With PBEsol, we obtain for monoclinic ordered HfW0.5Mo0.5N2 (space group C2/m, no. 12) a volume of 10.7 Å³/atom. Calculations on CuMgS2 (space group C2/m) with WC yield a lowest optical phonon at the zone centre (negative if imaginary) of 72.29 cm⁻¹.